DFT results

Our DFT code (r2SCAN) predicts that Ga-doped GeSi (5% Si, [Ga] = 10^19.9 cm⁻³) grown at 700 °C (remark: an upper limit) has a log10 of the compensating charge per cm³ of 12. VASP (PBEsol with hybrid band edges) predicts that WS<sub>2</sub> containing 10^20.7 Nb atoms/cm³, grown at 1050 °C and anion richness 0.87 (0 = anion-poor, 1 = anion-rich) (remark: an upper limit) has a log10 of the compensating charge per cm³ of 12. Our DFT code (r2SCAN) gives a crystal of GaAs with magnesium doping of 10^16.4 per cm³, thermally annealed at 400 °C following 500 °C growth at anion share 0.5 under hydrogen at 10^−1 bar (remark: an upper limit) a log10 of the compensating charge per cm³ of 12. Our DFT code (r2SCAN) predicts that Ge, doped with 10^20.29 cm⁻³ Ga, grown at 420 °C (remark: an upper limit) has a log10 of the compensating charge per cm³ of 12. HSE (25% exact exchange in Si, 33% in Ge) defect energies in mass action predicts that Si:Ga ([Ga] = 10^18.8 cm⁻³) grown at 950 °C (remark: an upper limit) has a log10 of the compensating charge per cm³ of 12. HSE (33% exact exchange) defect energies in mass action predicts that SnSe, doped with 10^18.1 cm⁻³ Na, grown at 200 °C with anion share 1 (remark: an upper limit) has a log10 of the compensating charge per cm³ of 12. VASP (PBEsol) gives a crystal of GeO<sub>2</sub> with aluminum doping of 10^15.2 per cm³, thermally annealed at 950 °C following 950 °C growth at anion share 1 under hydrogen at 10^0 bar (remark: hydrogen from H2 or its compound with the anion, whichever gives it the lower chemical potential; an upper limit) a log10 of the compensating charge per cm³ of 12. VASP (PBEsol) predicts that BAs containing 10^18.75 Be atoms/cm³, grown at 900 °C and anion richness 0.1 (0 = anion-poor, 1 = anion-rich) (remark: an upper limit) has a log10 of the compensating charge per cm³ of 12. VASP (PBEsol with hybrid band edges) predicts that CuAlO<sub>2</sub> containing 10^17.5 Mg atoms/cm³, grown at 890 °C, anion richness 1 (0 = anion-poor, 1 = anion-rich) and copper share 1 has a log10 of the compensating charge per cm³ of 17.26 and a supersaturation of -0.661 eV. VASP (PBEsol) predicts that WSe<sub>2</sub> containing 10^20 Ta atoms/cm³, grown at 1100 °C and anion richness 0.3 (0 = anion-poor, 1 = anion-rich) (remark: an upper limit) has a log10 of the compensating charge per cm³ of 12. VASP (PBEsol with hybrid band edges) gives Ge:Al ([Al] = 10^19.63 cm⁻³) grown at 900 °C (remark: an upper limit) a log10 of the compensating charge per cm³ of 12. Our DFT code (r2SCAN) gives SiC (polytype 4H, dopant Al, dopant concentration 10^17.3/cm³, growth temp. 1600 °C, anion share 1) (remark: an upper limit) a log10 of the compensating charge per cm³ of 12. VASP (PBEsol) predicts that MgTe–ZnTe alloy (17% ZnTe) doped with N to 10^15.6 cm⁻³, grown at 700 °C, anion share 0.7 and a hydrogen partial pressure of 10^0 bar, with a post-growth anneal at 600 °C (remark: an upper limit) has a log10 of the compensating charge per cm³ of 12. Our DFT code (r2SCAN) predicts that SiC (polytype 4H, dopant Al, dopant concentration 10^18.4/cm³, growth temp. 1625 °C, anion share 0.9) (remark: an upper limit) has a log10 of the compensating charge per cm³ of 12. VASP (PBEsol) gives GaAs containing 10^17.4 Zn atoms/cm³, grown at 520 °C and anion richness 0.5 (0 = anion-poor, 1 = anion-rich) (remark: an upper limit) a log10 of the compensating charge per cm³ of 12. VASP (PBEsol with hybrid band edges) predicts that Cu<sub>2</sub>O containing 10^15 Sr atoms/cm³, grown at 690 °C and anion richness 0.8 (0 = anion-poor, 1 = anion-rich) has a log10 of the compensating charge per cm³ of 18.48. Our DFT code (r2SCAN) predicts that Ge with 15% Si, doped with 10^19.8 cm⁻³ Ga, grown at 575 °C (remark: an upper limit) has a log10 of the compensating charge per cm³ of 12. HSE (33% exact exchange) defect energies in mass action predicts that CuBr with 35% CuI, doped with 10^17.5 cm⁻³ Li, grown at 220 °C with anion share 1 (remark: an upper limit) has a log10 of the compensating charge per cm³ of 12. HSE (33% exact exchange) defect energies in mass action predicts that CuBr containing 10^16 Li atoms/cm³, grown at 100 °C and anion richness 1 (0 = anion-poor, 1 = anion-rich) (remark: an upper limit) has a log10 of the compensating charge per cm³ of 12. Our DFT code (r2SCAN) predicts that MoS<sub>2</sub>–WS<sub>2</sub> alloy (30% WS<sub>2</sub>) doped with Nb to 10^20.7 cm⁻³, grown at 800 °C, anion share 0.75 and a hydrogen partial pressure of 10^−4 bar, with a post-growth anneal at 675 °C (remark: hydrogen from H2 or its compound with the anion, whichever gives it the lower chemical potential; an upper limit) has a log10 of the compensating charge per cm³ of 12. HSE (33% exact exchange) defect energies in mass action predicts that GaSb containing 10^19 Cd atoms/cm³, grown at 525 °C and anion richness 0.45 (0 = anion-poor, 1 = anion-rich) (remark: an upper limit) has a log10 of the compensating charge per cm³ of 12. VASP (PBEsol with hybrid band edges) gives SnS containing 10^18.72 Tl atoms/cm³, grown at 400 °C and anion richness 1 (0 = anion-poor, 1 = anion-rich) (remark: an upper limit) a log10 of the compensating charge per cm³ of 12. VASP (PBEsol) gives B-doped diamond (C) with a dopant concentration of 10^19.4 cm⁻³, annealed at 600 °C after growth at 1700 °C and a hydrogen pressure of 10^−1 bar (remark: hydrogen from H2 or its compound with the anion, whichever gives it the lower chemical potential; an upper limit) a log10 of the compensating charge per cm³ of 12. Our DFT code (r2SCAN) gives SnS containing 10^18.4 Na atoms/cm³, grown at 300 °C and anion richness 1 (0 = anion-poor, 1 = anion-rich) (remark: an upper limit) a log10 of the compensating charge per cm³ of 12.